Calculated properties

1. Y5InN6 (P2/m): r2SCAN CBM effective mass 0.28 m_0
2. Ba2SeH2 (I4/mmm): BEEF-vdW CBM effective mass 0.50 m_0
3. NaAg2AlF6 (Fm-3m): r2SCAN CBM effective mass 0.49 m_0
4. Cd3Zn3S2Se4 (P3m1): PBEsol CBM effective mass 0.09 m_0
5. RbCsSc2Se4 (P-6m2): r2SCAN CBM effective mass 0.65 m_0
6. MgPbP2 (I-42d): LDA CBM effective mass 0.06 m_0
7. Hg3Mg4Se7 (R3): SOGGA CBM effective mass 0.10 m_0
8. CsAuTeSe2 (C2/c): r2SCAN CBM effective mass 0.40 m_0
9. Mg6SO3Se2 (P1): r2SCAN CBM effective mass 0.26 m_0
10. Ca2Zn3Se4Te (R3m): PBEsol CBM effective mass 0.14 m_0
11. GaAl5N6 (P31m): LDA CBM effective mass 0.31 m_0
12. KLaSe2 (R-3m): WC CBM effective mass 0.62 m_0